Simulation summary

[transition-state theory on rev-vdW-DF2//r²SCAN+rVV10] otherwise clean GaN(10-10) slab with a single Mg atom in the nearest like top site that has no bond to the site, reaction H* + H* → H2(g) (recombinative desorption) at two bonded surface atoms (Ga-H and N-H), 1.32 nm² cell (remark: r2SCAN+rVV10 missed its lab check on barriers): log10(k/s⁻¹) at 700 °C = 2.3, log10(k/s⁻¹) at 900 °C = 4.2, log10(k/s⁻¹) at 1100 °C = 5.6
[transition-state theory on r²SCAN+rVV10] Si0.5Ge0.5(100)-(2×1), with one H on each dimer atom, reaction Si-H* + InMe3 → Si-InMe2* + CH4 (ligand exchange on a hydrogen-ended surface), 1.22 nm² cell (remark: not checked against measurements; one random arrangement of the alloy): log10 of the surface reaction rate constant in s⁻¹, starting from the adsorbed state, at 300 °C = 3.6, log10 of the surface reaction rate constant in s⁻¹, starting from the adsorbed state, at 400 °C = 4.9
[transition-state theory on rev-vdW-DF2//r²SCAN+rVV10] OH-terminated amorphous InGaZnO4 (6.9 OH nm⁻²), reaction OH* + NH3 → NH2* + H2O (surface group's replacement), 1.16 nm² cell (remark: not checked against measurements; a higher saddle may lie on the way; one patch of a glass that a learned potential made; the barrier may be largely the molecule's release from another site; the products lie above the transition state): base-10 logarithm of the forward reaction rate constant (s⁻¹) from the adsorbed complex at 400 °C = 6.4
[transition-state theory on HSE06-D3(BJ)//r²SCAN+rVV10] InAs (111)B (clean, 2x2 reconstruction), reaction AsH2C(CH3)3(g) → AsHC(CH3)3* + H* (dissociative adsorption) at two atoms of one trimer (bare As and bare As), 1.92 nm² cell (remark: r2SCAN+rVV10 missed its lab check on barriers): log10 of the surface reaction rate constant in s⁻¹, starting from the adsorbed state, at 400 °C = -1.7, log10 of the surface reaction rate constant in s⁻¹, starting from the adsorbed state, at 550 °C = 1.0, log10 of the surface reaction rate constant in s⁻¹, starting from the adsorbed state, at 700 °C = 2.8
[transition-state theory on RPBE//r²SCAN+rVV10] amorphous Si3N4 with 4.3 NH2 and 4.3 NH per nm², etch step (*N)2SiF2 + HF(g) → (*N)SiF3 + *NH (HF breaking the Si-N back bond, with a neighbouring group of the surface as the proton's relay; once the site has reacted with 1 HF), at the Si that starts bonded to F at 1.59, F at 1.61, N at 1.73 and N at 1.75 Å, whose 1.73 Å bond breaks, 1.16 nm² cell (remark: r2SCAN+rVV10 missed its lab check on barriers; a proton is already shared or passed in the adsorbed state; its edge-sharing tetrahedra may be unusually reactive; one patch of a glass that a learned potential made; one site of one small amorphous model; the surface is metastable, as it has a lower form): log10 k (k in s⁻¹, reaction from the adsorbed state, 25 °C) = -24.0, log10 k (k in s⁻¹, reaction from the adsorbed state, 250 °C) = -8.2, log10 k (k in s⁻¹, reaction from the adsorbed state, 600 °C) = 0.2
[transition-state theory on HSE06-D3(BJ)//r²SCAN+rVV10] (101)-oriented alpha-cristobalite SiO2 with a silanol number of 4.9 OH/nm2 (all single silanols), reaction O-Zr(MeCp)2(OMe)* + H2O → O-Zr(MeCp)2(OH)* + MeOH (co-reactant's ligand exchange; following O-H* + Zr(MeCp)2Me(OMe) → O-Zr(MeCp)2(OMe)* + CH4; the grafted Zr is bonded to one O of the surface), 1.63 nm² cell (remark: r2SCAN+rVV10 missed its lab check on barriers; a higher saddle may lie on the way): base-10 logarithm of the forward reaction rate constant (s⁻¹) from the adsorbed complex at 300 °C = 5.1, base-10 logarithm of the forward reaction rate constant (s⁻¹) from the adsorbed complex at 400 °C = 6.1
[transition-state theory on ωB97M-V//r²SCAN+rVV10] bare α-Al2O3(0001), ligand transfer O* + Hacnac → O-H* + acnac* (acnac = 4-iminopent-2-en-2-olate), which hands acnac to a top Al atom (originally bonded to 3 O), 1.37 nm² cell (remark: not checked against measurements): log10 of the surface reaction rate constant in s⁻¹ at 150 °C, from the adsorbed state = 8.6, log10 of the surface reaction rate constant in s⁻¹ at 250 °C, from the adsorbed state = 9.4, log10 of the surface reaction rate constant in s⁻¹ at 350 °C, from the adsorbed state = 10.0
[transition-state theory on rev-vdW-DF2//r²SCAN+rVV10] clean Co(0001), reaction OMe* → H2C=O* + H* (ligand's decomposition on a metal; following MeOH → OMe* + H), 0.84 nm² cell: log10(k/s⁻¹) at 100 °C = 2.4, log10(k/s⁻¹) at 200 °C = 4.6, log10(k/s⁻¹) at 300 °C = 6.0, log10(k/s⁻¹) at 400 °C = 7.1
[transition-state theory on r²SCAN+rVV10] monoclinic HfO2(-111), bare, reaction InMe2* → InMe* + Me* (further dissociation; following InMe3 → InMe2* + Me*; the grafted In is bonded to two O of the surface), 1.31 nm² cell (remark: not checked against measurements): log10 of the barrier-crossing rate constant (k in s⁻¹) at 100 °C = -2.8, log10 of the barrier-crossing rate constant (k in s⁻¹) at 200 °C = 0.2, log10 of the barrier-crossing rate constant (k in s⁻¹) at 300 °C = 2.2, log10 of the barrier-crossing rate constant (k in s⁻¹) at 400 °C = 3.7
[transition-state theory on r²SCAN+rVV10] Si(100)-(2×1), with one H on each dimer atom, reaction Si-H* + Sb(NMe2)3 → Si-Sb(NMe2)2* + HNMe2 (ligand exchange on a hydrogen-ended surface), 1.18 nm² cell (remark: not checked against measurements): log10 of the surface reaction rate constant in s⁻¹, starting from the adsorbed state, at 100 °C = 6.1, log10 of the surface reaction rate constant in s⁻¹, starting from the adsorbed state, at 200 °C = 7.5, log10 of the surface reaction rate constant in s⁻¹, starting from the adsorbed state, at 300 °C = 8.3, log10 of the surface reaction rate constant in s⁻¹, starting from the adsorbed state, at 400 °C = 9.0
[transition-state theory on RPBE//r²SCAN+rVV10] Ta(110) with 0.8 F per nm² on its terrace, etch step *TaF2 + *F → TaF3(g) (the Ta is an adatom, and takes F from the terrace), 1.23 nm² cell (remark: not checked against measurements; the products lie above the transition state): log10(k/s⁻¹) for barrier crossing at 25 °C = -1.6, log10(k/s⁻¹) for barrier crossing at 250 °C = 4.7, log10(k/s⁻¹) for barrier crossing at 600 °C = 8.0
[transition-state theory on rev-vdW-DF2//r²SCAN+rVV10] otherwise H-covered Ge(110), reaction Si(SiH3)4(g) → Si(SiH3)3* + SiH3* (dissociative adsorption) at two bonded surface atoms (bare Ge and bare Ge), 1.36 nm² cell (remark: r2SCAN+rVV10 missed its lab check on barriers): log10 of the surface reaction rate constant in s⁻¹, starting from the adsorbed state, at 300 °C = 3.8, log10 of the surface reaction rate constant in s⁻¹, starting from the adsorbed state, at 400 °C = 5.1, log10 of the surface reaction rate constant in s⁻¹, starting from the adsorbed state, at 500 °C = 6.1
[transition-state theory on rev-vdW-DF2//r²SCAN+rVV10] clean Cu(100), reaction N2H4 → NH2* + NH2* (dissociative adsorption), 1.01 nm² cell (remark: r2SCAN+rVV10 missed its lab check on barriers): log10 of the surface reaction rate constant in s⁻¹, starting from the adsorbed state, at 400 °C = 8.8
[transition-state theory on RPBE//r²SCAN+rVV10] clean Al(111), reaction C5H5* + H* → CpH (ligand's removal by adsorbed hydrogen; following CpH → C5H5* + H*), 1.10 nm² cell (remark: not checked against measurements): log10(k/s⁻¹) at 100 °C = 4.1, log10(k/s⁻¹) at 200 °C = 5.9, log10(k/s⁻¹) at 300 °C = 7.0, log10(k/s⁻¹) at 400 °C = 7.8
[transition-state theory on rev-vdW-DF2//r²SCAN+rVV10] clean Ir(111), reaction NH2* → NH* + H* (ligand's decomposition on a metal; following NH3 → NH2* + H), 1.02 nm² cell (remark: not checked against measurements): log10(k/s⁻¹) at 100 °C = 0.6, log10(k/s⁻¹) at 200 °C = 3.3, log10(k/s⁻¹) at 300 °C = 5.0, log10(k/s⁻¹) at 400 °C = 6.3
[transition-state theory on rev-vdW-DF2//r²SCAN+rVV10] amorphous Si2N2O terminated with 1.7 NH2, 3.4 OH and 3.4 NH groups per nm², etch step (*NH)2(*O)SiF + HCl(g) → (*NH)2SiClF + *OH (HCl breaking the Si-O back bond), at the Si that starts bonded to F at 1.59, O at 1.64, N at 1.69 and N at 1.71 Å, whose 1.64 Å bond breaks, 1.18 nm² cell (remark: r2SCAN+rVV10 missed its lab check on barriers; a higher saddle may lie on the way; a proton is already shared or passed in the adsorbed state; its edge-sharing tetrahedra may be unusually reactive; one patch of a glass that a learned potential made; one site of one small amorphous model; the surface is metastable, as it has a lower form): log10 k (k in s⁻¹, reaction from the adsorbed state, 25 °C) = -17.5, log10 k (k in s⁻¹, reaction from the adsorbed state, 250 °C) = -4.4, log10 k (k in s⁻¹, reaction from the adsorbed state, 600 °C) = 2.7
[transition-state theory on r²SCAN+rVV10] otherwise clean GaAs(110), reaction C2H5* + H* → C2H6(g) (recombinative desorption) at two top atoms that face each other across a trough (Ga-C2H5 and As-H), 1.35 nm² cell (remark: this method missed its lab check on barriers): log10(k/s⁻¹) at 400 °C = 5.3, log10(k/s⁻¹) at 550 °C = 6.7, log10(k/s⁻¹) at 700 °C = 7.6
[transition-state theory on RPBE//r²SCAN+rVV10] anatase TiO2(101), bare, reaction AlMe3 → AlMe2* + Me* (dissociative adsorption), 1.16 nm² cell (remark: r2SCAN+rVV10 missed its lab check on barriers): base-10 logarithm of the forward reaction rate constant (s⁻¹) from the adsorbed complex at 100 °C = 8.1, base-10 logarithm of the forward reaction rate constant (s⁻¹) from the adsorbed complex at 200 °C = 9.2, base-10 logarithm of the forward reaction rate constant (s⁻¹) from the adsorbed complex at 300 °C = 9.9, base-10 logarithm of the forward reaction rate constant (s⁻¹) from the adsorbed complex at 400 °C = 10.5
[transition-state theory on rev-vdW-DF2//r²SCAN+rVV10] LaF3(0001), ligand transfer F* + TiCl4 → Cl* + TiFCl3, which hands Cl to a top La atom (originally bonded to 9 F; already with 2 Cl in place of as many F), 1.33 nm² cell (remark: r2SCAN+rVV10 missed its lab check on barriers; a higher saddle may lie on the way; other bonds change too; the products lie above the transition state): log10 of the surface reaction rate constant in s⁻¹ at 150 °C, from the adsorbed state = 10.3, log10 of the surface reaction rate constant in s⁻¹ at 250 °C, from the adsorbed state = 10.8, log10 of the surface reaction rate constant in s⁻¹ at 350 °C, from the adsorbed state = 11.2
[transition-state theory on rev-vdW-DF2//r²SCAN+rVV10] GaN(10-10) surface passivated with one fluorine atom on every top-layer gallium and one hydrogen atom on every top-layer nitrogen, etch step *Ga + *NH + HCl(g) + H2O(g) → *Ga-Cl + *NH-H + H2O(g) (HCl splitting its H-Cl bond over Ga and NH, with H2O as the proton's relay), 0.99 nm² cell (remark: not checked against measurements; a barrierless path may exist; the products lie above the transition state): log10 k (k in s⁻¹, reaction from the adsorbed state, 25 °C) = -19.0, log10 k (k in s⁻¹, reaction from the adsorbed state, 250 °C) = -6.6, log10 k (k in s⁻¹, reaction from the adsorbed state, 600 °C) = 0.0
[transition-state theory on RPBE//r²SCAN+rVV10] W(110) with a terrace Cl density of 5.3 per nm², etch step *WOCl2 + *Cl → WOCl3(g) (the W is an adatom, and takes Cl from the terrace), 1.13 nm² cell (remark: not checked against measurements; a higher saddle may lie on the way; the products lie above the transition state; the saddle may be that of another motion): log10(k/s⁻¹) for barrier crossing at 25 °C = 6.7, log10(k/s⁻¹) for barrier crossing at 250 °C = 9.1, log10(k/s⁻¹) for barrier crossing at 600 °C = 10.4
[transition-state theory on r²SCAN+rVV10] hydroxylated MgO(111) with 13.1 bridging OH per nm², etch step *Mg + *OH + HCl(g) + H2O(g) → *Mg-Cl + H2O(g) + H2O(g) (HCl turning OH into H2O, with H2O as the proton's relay), 0.91 nm² cell (remark: not checked against measurements; a higher saddle may lie on the way; a lower path may exist; the products lie above the transition state; the saddle covers only a later part of the step; the saddle may be that of another motion): base-10 log of the barrier-crossing rate constant (s⁻¹) at 25 °C, intermediate as initial state = -3.8, base-10 log of the barrier-crossing rate constant (s⁻¹) at 250 °C, intermediate as initial state = 3.5, base-10 log of the barrier-crossing rate constant (s⁻¹) at 600 °C, intermediate as initial state = 7.5
[transition-state theory on ωB97M-V//r²SCAN+rVV10] GaSb (110) surface, otherwise clean, reaction Cl* + H* → HCl(g) (recombinative desorption) at two top atoms that face each other across a trough (Ga-Cl and Sb-H), 1.58 nm² cell (remark: r2SCAN+rVV10 missed its lab check on barriers; the products lie above the transition state): log10(k/s⁻¹) at 400 °C = 7.4, log10(k/s⁻¹) at 550 °C = 8.4, log10(k/s⁻¹) at 700 °C = 9.1